First-principles data

Q: What does r2SCAN+rVV10 give for Ba3AsOCl in No. 11?
A: The hole mass (along b) is 0.75 m_e and the hole mass (along a) is 6.3 m_e.